Task: estimate the PBEsol result for SrPt2Hg3 in P6/mmm (+2.25% shear strain between [0001] and [11-20]).
Answer: wavenumber of the lowest-lying optical phonon at the Brillouin zone centre (negative if imaginary) 20.17 cm-1

Task: estimate the PET-OMat-S (machine-learned potential) result for Ba2LaRuO6 in P-1 (remark: not the ground state).
Answer: wavenumber of the lowest-lying optical phonon at the Brillouin zone centre (negative if imaginary) 35.72 cm-1

Task: estimate the PBEsol result for Si5C in P3m1 (biaxially strained by +1.6% in the (0001) plane, cell otherwise fixed).
Answer: wavenumber of the lowest-lying optical phonon at the Brillouin zone centre (negative if imaginary) 98.82 cm-1

Task: estimate the PBEsol result for L12 TiCo3 (+0.75% isotropic strain within the (001) plane).
Answer: wavenumber of the lowest-lying optical phonon at the Brillouin zone centre (negative if imaginary) 186.9 cm-1

Task: estimate the PBEsol result for Pb5C4Ge in I-4m2 (-0.5% isotropic strain within the (001) plane).
Answer: wavenumber of the lowest-lying optical phonon at the Brillouin zone centre (negative if imaginary) 26.63 cm-1

Q: What does r²SCAN give for L12 MnNi3 in Pm-3m (uniaxially strained by -1% along [001])?
A: The wavenumber of the lowest-lying optical phonon at the Brillouin zone centre (negative if imaginary) is 214.5 cm-1.

Q: What does HSE06 give for CrFe4Pd in F-43m?
A: The wavenumber of the lowest-lying optical phonon at the Brillouin zone centre (negative if imaginary) is -254.4 cm-1.

Task: estimate the MACE-MPA-0 (machine-learned potential) result for Ti5Ir in Cmmm.
Answer: wavenumber of the lowest-lying optical phonon at the Brillouin zone centre (negative if imaginary) 97.66 cm-1

Task: estimate the MACE-MPA-0 (machine-learned potential) result for NiAs-type niobium monosulfide in P63/mmc (+1.5% isotropic strain within the (10-10) plane).
Answer: wavenumber of the lowest-lying optical phonon at the Brillouin zone centre (negative if imaginary) 108.8 cm-1

Task: estimate the HSE06 result for LiGaSSe in I212121 (-2% biaxial strain in the (010) plane).
Answer: wavenumber of the lowest-lying optical phonon at the Brillouin zone centre (negative if imaginary) 91.41 cm-1

Task: estimate the PBEsol result for ZnSnBi2 in I-42d (uniaxially strained by -0.75% along [001]).
Answer: wavenumber of the lowest-lying optical phonon at the Brillouin zone centre (negative if imaginary) 24.33 cm-1

Task: estimate the r²SCAN+rVV10 result for SnTe (tin telluride) in Pnma (-3% isotropic strain within the (100) plane).
Answer: wavenumber of the lowest-lying optical phonon at the Brillouin zone centre (negative if imaginary) 20.07 cm-1

Task: estimate the PBEsol result for CsBaF3 in R3c (lattice parameters set to FrBaF3 values).
Answer: wavenumber of the lowest-lying optical phonon at the Brillouin zone centre (negative if imaginary) 49.68 cm-1

Q: What does HSE06 give for TaVGa in Imma?
A: The wavenumber of the lowest-lying optical phonon at the Brillouin zone centre (negative if imaginary) is 113.9 cm-1.

Task: estimate the PBEsol result for fluorite-type PtAl2 in Fm-3m (-3.6% uniaxial strain along [001]).
Answer: wavenumber of the lowest-lying optical phonon at the Brillouin zone centre (negative if imaginary) 239.6 cm-1

Task: estimate the MACE-MPA-0 (machine-learned potential) result for η-AuSn4 in Ccce (-0.8% isotropic strain within the (001) plane).
Answer: wavenumber of the lowest-lying optical phonon at the Brillouin zone centre (negative if imaginary) 13.71 cm-1